First-principles data

NiAl3 (nickel trialuminide) [Pmmm, no. 47], +0.8% (001) biaxial strain by PET-OMAD-S (machine-learned potential) => lowest zone-center optical phonon frequency (negative if imaginary) 149.2 cm^-1
magnesium tin hydride MgSnH6 [P312, no. 149] by WC (remark: doubtful) => hole effective mass mh* harmonically averaged over directions 0.800 m_e
C4H8N2O4 [C2/m, no. 12], +1.2% [100]/[010] shear strain by HSE06+D3 (remark: doubtful) => me* 1.70 m_e
scandium yttrium nitride Sc3YN2 [P63/mmc, no. 194] by PET-OMat-S (machine-learned potential) => E_form -1.27 eV atom⁻¹
AlB2LaO6 [R-3, no. 148] by HSE (remark: doubtful) => me* 2.27 m_e
Co-Ni-Pd compound CoNiPd2 [P-6m2, no. 187] by PBEsol+DMFT => long-time d-shell moment in the paramagnet (maximum over sites) 1.703 μB, largest equal-time local magnetic moment of any d shell 1.931 μB, ratio of the quasiparticle effective mass to the band mass 3.875
C3NH5Br, 2D sheet by HSE (remark: doubtful: two programs disagree under PBEsol) => a-axis lattice constant 5.519 Å
B4PAsSb2 [Amm2], at 1 GPa by MACE-MPA-0 (machine-learned potential) => atomic volume 15.4 Å3/atom
Ca2Mg2SiGe [Pmn21] by r²SCAN => atomic volume 22.9 Å3/atom
Sc4Pd3Au [Pm] by AM05 => density of states within about 0.2 eV of the Fermi energy 0.665 states/eV per atom
scheelite-type calcium molybdenum oxide [I41/a, no. 88] by r²SCAN => me* 2.73 m_e
Sr-Au-Sn-Pb compound Sr3Au2Sn3Pb [P1, no. 1], Cm ordering, 67% unlike pairs by HSE => density of states within about 0.4 eV of the Fermi energy 0.314 states/eV per atom
TaPd5Si [P4/mmm] by PET-OMat-S (machine-learned potential) => E_form -0.56 eV atom⁻¹
MnH2 (manganese(II) hydride) [Pbcn, no. 60], in the unit cell of MgH2 by GGA-PBEsol => net magnetic moment μ 1.21 μ_B/atom
Hf-Cu-Co compound Hf3CuCo2 [P-3m1, no. 164] by GGA-PBEsol => atomic volume 15.6 Å3/atom
yttrium nickel germanide Y2NiGe3 [P6/mmm, no. 191], -3% (11-20) biaxial strain by r²SCAN => a-axis lattice constant 8.007 Å, cell length c 3.958 Å, crystal density 6.713 g/cm3, mean nearest-neighbor separation 2.501 Å, shortest Y nearest-neighbour distance 2.980 Å, largest Y–ligand distance in the first coordination shell 3.155 Å
B2 MnPd [Pm-3m, no. 221], -3% (111) biaxial strain by HSE (remark: not the ground state) => theoretical band-gap energy 0.00 eV; vs measured: unstrained MnPd (P4/mmm): band gap 0 eV (metallic, no gap)
potassium lithium thallium phosphide KLiTlP [R3m, no. 160] by PBEsol+D3(BJ) => lowest zone-center optical phonon frequency (negative if imaginary) 90.23 cm^-1
Ti-Au-Al compound Ti2AuAl [I4/mmm, no. 139], in the unit cell of Hf2AuAl by SCAN+rVV10 => net magnetic moment μ 0.48 μ_B/atom
Al3BNP3 [Cm], +2% biaxial strain in the (010) plane by mBEEF => theoretical band-gap energy 0.40 eV
Ti-Nb-Rh-In compound TiNbRh6In4 [Cmmm, no. 65] by optB88-vdW => density of states within about 0.4 eV of the Fermi energy 0.695 states/eV per atom
nickel aluminum phosphide Ni8Al2P [Immm, no. 71], +1.2% strain applied along the [100] axis by r²SCAN => largest P–ligand distance in the first coordination shell 2.390 Å, average transverse strain -0.289 %
Ba3NiNb2O9 [P-3m1], -2.25% uniaxial strain along [11-20], other dimensions held by GGA-PBEsol (remark: doubtful) => hole effective mass mh* harmonically averaged over directions 3.102 m_e
cesium rubidium silver telluride CsRbAg6Te4 [C2/m, no. 12], -0.8% strain applied along the [001] axis by HSE => a-axis lattice constant 18.09 Å, b 6.170 Å, cell length c 10.57 Å, crystal density 4.785 g/cm3, mean nearest-neighbor separation 2.872 Å, shortest Ag nearest-neighbour distance 2.667 Å